trigonal ScIn$_2$N$_3$ (space group P$\bar{3}$m1, No. 164)
functional: DFT (PBEsol)
atomic volume: 12.1 Å3/atom

MnBeTe2 (space group Cm)
functional: MACE-MPA-0 (machine-learned potential)
remark: not the ground state
atomic volume: 27.6 Å3/atom

orthorhombic Hf$_4$TiW (space group Amm2, No. 38)
functional: PET-MAD-S 1.6 (machine-learned potential)
atomic volume: 20.4 Å3/atom

monoclinic EuSeS (space group Cm, No. 8)
functional: DFT (PBEsol)
atomic volume: 24.2 Å3/atom

cubic Sr$_3$InO (space group Pm$\bar{3}$m, No. 221)
functional: DFT (PBEsol)
atomic volume: 27.3 Å3/atom

monoclinic Na$_2$ScSbS$_4$ (space group P2/m, No. 10)
functional: HSE06 hybrid DFT
atomic volume: 21.5 Å3/atom

monoclinic WSb$_2$S (space group C2/m, No. 12)
functional: r2SCAN meta-GGA
atomic volume: 24.3 Å3/atom

hexagonal In$_3$Ga$_4$Ge$_2$ (space group P$\bar{6}$2m, No. 189)
functional: DFT (PBEsol)
atomic volume: 20.8 Å3/atom